Calculated properties

- ZrF4 (space group Ccce), atomically thin sheet, 3 monolayers: HSE06+D3 calculated lowest direct bandgap 7.901 eV
- HfTi2SiO8(010) slab (space group Cmm2), 9.7 Å slab: HSE06 calculated lowest direct bandgap 2.759 eV